Computed values

LaAgF4 (P4/mmm) | LDA (remark: doubtful) | directional harmonic mean hole mass ⟨1/mh*⟩⁻¹: 5.316 mₑ
CsScSeTe (R3m) | PBEsol | directional harmonic mean hole mass ⟨1/mh*⟩⁻¹: 0.312 mₑ | polycrystalline shear modulus in the Voigt-Reuss-Hill approximation: 21.96 GPa | aggregate Young's modulus Y (VRH): 54.98 GPa | C11: 63.58 GPa | C12: 18.81 GPa
ordered AgI₀.₇₅Cl₀.₂₅ (Pm3̄m) | r2SCAN | directional harmonic mean hole mass ⟨1/mh*⟩⁻¹: 0.418 mₑ | ω_max(Γ) of the simulation cell: 116.1 cm-1
ScAlPAs (R3m) | r2SCAN+D3(BJ)-ATM | directional harmonic mean hole mass ⟨1/mh*⟩⁻¹: 0.413 mₑ